Simulation summary

Zr3Co2CuAl3 [P-62m] / r2SCAN / permittivity at 633 nm (ε1): 4.5 / permittivity at 633 nm (ε2): 31
KInSiSe2S [C2/m] / r²SCAN+rVV10 / electron density of states mass: 1.5 m_e / effective density of conduction states at 300 K: 4.7e+19 per cm³ / distance to the next conduction band: 0.68 eV / hole mass: 0.82 m_e / hole density of states mass: 2.6 m_e / effective density of valence states at 300 K: 1e+20 per cm³
C4H6N8O8 [P21] / r²SCAN+rVV10 / theoretical least direct gap: 4.04 eV
HfMn2 [R-3m] / r2SCAN / magnetisation: 0.53 T / spin polarisation at Fermi level: 34 %
Mg4IrPdIn2 [P-6m2] / r2SCAN / volume: 19.5 Å³ per atom
Nb3Ru2Au [P4/mmm] / r2SCAN / mean interband ε2 from 800 to 2500 nm: 48
ScNbNi6 [Pmm2] / r2SCAN / mean Bader charge (Sc): 1.54 e / mean Bader charge (Nb): 1.24 e / mean Bader charge (Ni): -0.46 e
SrRuRhAs2 [I-4m2] / r2SCAN / quadrupole coupling size (As): 26.9 MHz / highest NQR line (As): 14.2 MHz
NiRhIr2 [I-4m2] / r2SCAN (remark: metallic, and in good metals electrons carry most of the heat) / bulk over shear modulus: 1.87 / longitudinal sound speed: 5.51 km/s / transverse sound speed: 3.08 km/s / mean sound speed: 3.43 km/s / Debye temperature: 431 K / minimum lattice thermal conductivity: 1.2 W/(m K)
C6H8O6 [P21] / r²SCAN+rVV10 / energy above hull: 219 meV/atom / cohesive energy: 4.73 eV/atom / density: 1.87 g/cm³
HfMnCo4 [F-43m] / r2SCAN / states at the Fermi level: 1.07 per eV per atom
C12H16CaN12O16Rb2 [C2/m] / r²SCAN+rVV10 / elastic constant (C11): 46.2 GPa / elastic constant (C12): 29.9 GPa / elastic constant (C13): 25.9 GPa / elastic constant (C22): 92.5 GPa / elastic constant (C23): 21.1 GPa / elastic constant (C33): 32.4 GPa